First-principles data

According to optB88-vdW//r²SCAN+rVV10, tetrakis(dimethylamido)hafnium adsorbed on a full inhibitor layer of 1,2,4-triazole (bound by triazole + NH2* → C2H2N3* + NH3; 3.4 per nm²) on amorphous Si₃N₄ surface with 4.3 NH₂ nm⁻² and 4.3 NH nm⁻² (1.16 nm² supercell) (remark: not checked against measurements; one patch of a glass that a learned potential made; the slab has a lower form) has an adsorption energy for molecular (undissociated) adsorption, negative if favorable of -1.35 eV.
According to r²SCAN+rVV10, HfCl4 adsorbed on a full inhibitor layer of butanethiol (bound by BuSH → C4H9* + S* + ½ H2; 2.7 per nm²), less one molecule per cell, on bare tungsten(110) (1.48 nm² supercell) (remark: not checked against measurements) has an adsorption energy for molecular (undissociated) adsorption, negative if favorable of -2.16 eV.
According to optB88-vdW//r²SCAN+rVV10, bis(ethylcyclopentadienyl)ruthenium adsorbed on a full inhibitor layer of ethanol (bound by EtOH → C2H5O* + ½ H2; 6.7 per nm²) on bare (100) face of TiN (1.78 nm² supercell) (remark: not checked against measurements) has an adsorption energy for molecular (undissociated) adsorption, negative if favorable of -0.82 eV.
At the RPBE//r²SCAN+rVV10 level, H2O adsorbed on a full inhibitor layer of butanal (bound by butanal → C4H7O* + ½ H2; 5.9 per nm²) on bare molybdenum(110) (1.54 nm² supercell) (remark: r2SCAN+rVV10 missed its lab check on layers' densities and losses; the reference surface relaxed to a lower form) shows an adsorption energy for molecular (undissociated) adsorption, negative if favorable of 0.54 eV.
According to optB88-vdW//r²SCAN+rVV10, pyridine adsorbed on amorphous WO₃ with an OH density of 4.1 nm⁻², as a model of native W oxide (1.46 nm² supercell) (remark: not checked against measurements; one patch of a glass that a learned potential made) has an adsorption energy for molecular (undissociated) adsorption, negative if favorable of -1.28 eV.
According to HSE06-D3(BJ)//r²SCAN+rVV10, HfCl4 adsorbed on a full inhibitor layer of (dimethylamino)trimethylsilane (bound by SiMe3(NMe2) + H* → SiC3H9* + C2H7N; 2.5 per nm²) on amorphous HfO₂ film surface with an areal OH density of 6.7/nm² (1.19 nm² supercell) (remark: not checked against measurements; one patch of a glass that a learned potential made) has an adsorption energy for molecular (undissociated) adsorption, negative if favorable of -1.51 eV.
At the r²SCAN+rVV10 level, Ge2H6 adsorbed on bare Si₀.₅Ge₀.₅(100) in the p(2×2) buckled-dimer reconstruction (1.22 nm² supercell) (remark: not checked against measurements; one random arrangement of the alloy) shows an adsorption energy for molecular (undissociated) adsorption, negative if favorable of -0.71 eV.
According to ωB97M-V//r²SCAN+rVV10, Hf(NO3)4 adsorbed on a full inhibitor layer of acetic acid (bound by AcOH + OH* → C2H3O2* + H2O; 3.4 per nm²), less one molecule per cell, on amorphous SiO2 with 4.1 OH per nm² (1.45 nm² cell) (remark: not checked against measurements; one patch of a glass that a learned potential made; the slab has a lower form) has an adsorption energy for molecular (undissociated) adsorption, negative if favorable of -1.50 eV.
According to optB88-vdW//r²SCAN+rVV10, MoCl5 adsorbed on a full inhibitor layer of acetylacetone (enol) (bound by Hacac → C5H7O2* + H*; 2.6 per nm²), less one molecule per cell, on bare TiSi₂(001) in the C54 phase (1.57 nm² supercell) (remark: not checked against measurements; includes a rearrangement of the surface; the slab has a lower form) has an adsorption energy for molecular (undissociated) adsorption, negative if favorable of -5.36 eV.
According to rev-vdW-DF2//r²SCAN+rVV10, tetrakis(tert-butoxo)hafnium adsorbed on a full inhibitor layer of acetic acid (bound by AcOH → C2H3O2* + ½ H2; 7.6 per nm²), less one molecule per cell, on bare ruthenium(0001) (1.57 nm² supercell) (remark: not checked against measurements) has an adsorption energy for molecular (undissociated) adsorption, negative if favorable of -0.61 eV.
At the HSE06-D3(BJ)//r²SCAN+rVV10 level, 2,2,6,6-tetramethyl-3,5-heptanedione (enol) adsorbed on amorphous Al₂O₃ film surface with an areal OH density of 7.2/nm² (2.22 nm² supercell) (remark: not checked against measurements; one patch of a glass that a learned potential made; the slab has a lower form) shows an adsorption energy for molecular (undissociated) adsorption, negative if favorable of -1.46 eV.
At the optB88-vdW//r²SCAN+rVV10 level, H2O adsorbed on a full inhibitor layer of bis(dimethylamino)dimethylsilane (bound by SiMe2(NMe2)2 → SiC6H17N2* + ½ H2; 0.7 per nm²) on bare Co(0001) (1.47 nm² cell) (remark: r2SCAN+rVV10 missed its lab check on layers' densities and losses) shows an adsorption energy for molecular (undissociated) adsorption, negative if favorable of -0.41 eV.
According to optB88-vdW//r²SCAN+rVV10, SiCl4 adsorbed on Ge(100)-p(2×2) (bare surface, buckled dimers) (1.28 nm² supercell) (remark: not checked against measurements) has an adsorption energy for molecular (undissociated) adsorption, negative if favorable of -0.52 eV.
At the r²SCAN+rVV10 level, HfCl4 adsorbed on a full inhibitor layer of ethanol (bound by EtOH + OH* → C2H5O* + H2O; 5.6 per nm²), less one molecule per cell, on Cu2O(100) with 5.6 bridging OH per nm² (a model of copper's native oxide) (1.43 nm² cell) (remark: not checked against measurements) shows an adsorption energy for molecular (undissociated) adsorption, negative if favorable of -1.01 eV.
At the rev-vdW-DF2//r²SCAN+rVV10 level, RuO4 adsorbed on a full inhibitor layer of ethanol (bound by EtOH → C2H5O* + ½ H2; 4.7 per nm²) on bare Cu(111) (1.48 nm² cell) (remark: not checked against measurements; the inhibitors move aside, over an unknown barrier) shows an adsorption energy for molecular (undissociated) adsorption, negative if favorable of -2.31 eV.
According to r²SCAN+rVV10, H2 adsorbed on a full inhibitor layer of butanethiol (bound by BuSH + OH* → C4H9S* + H2O; 2.7 per nm²) on amorphous TiO₂ film surface with an areal OH density of 4.1/nm² (1.46 nm² supercell) (remark: this method missed its lab check on layers' densities and losses; one patch of a glass that a learned potential made) has an adsorption energy for molecular (undissociated) adsorption, negative if favorable of -0.10 eV.
At the optB88-vdW//r²SCAN+rVV10 level, (ethylcyclopentadienyl)(pyrrolyl)ruthenium adsorbed on hydroxylated monoclinic ZrO₂(-111) with 4.5 bridging OH nm⁻² (1.33 nm² supercell) (remark: not checked against measurements) shows an adsorption energy for molecular (undissociated) adsorption, negative if favorable of -1.71 eV.